Calculated properties

HSE06 hybrid DFT run on Cd5S2Te3 (space group Imm2) finished: formation energy = -0.64 eV/atom
r2SCAN meta-GGA run on monoclinic Mo4ReS9Te (space group No. 8), isolated sheet, 1 ML (remark: doubtful: it includes the strain energy of another functional's geometry) finished: formation energy = -0.78 eV/atom
DFT (PBEsol) run on Y4Ni3RuGa (space group Cm) finished: formation energy = -0.48 eV/atom
r2SCAN meta-GGA run on tetragonal MnRh5In4 (space group No. 123) finished: formation energy = -0.52 eV/atom
PET-MAD-S 1.6+D3(BJ) (machine-learned potential) run on Hg3ZnTe4 (space group Pc) finished: formation energy = -0.28 eV/atom
SevenNet-l3i5 (machine-learned potential) run on rhombohedral Sc8Al3InSe4 (space group No. 166) finished: formation energy = -0.92 eV/atom
r2SCAN meta-GGA run on orthorhombic Zr3AlSe (space group No. 63) finished: formation energy = -0.77 eV/atom
DFT (PBEsol) run on trigonal Cd3ZnS3Te (space group No. 156) finished: formation energy = -0.55 eV/atom
r2SCAN+SOC run on tetragonal SrAgAl3Ga3 (space group No. 99) finished: formation energy = -0.26 eV/atom
r2SCAN meta-GGA run on tetragonal La5Au (space group No. 123) finished: formation energy = -0.28 eV/atom
r2SCAN meta-GGA run on tetragonal FeCo4Ni4 (space group No. 139) finished: formation energy = -0.03 eV/atom
HSE06 hybrid DFT run on trigonal Y3ZnAl2 (space group No. 164) (remark: doubtful: it includes the strain energy of another functional's geometry) finished: formation energy = -0.48 eV/atom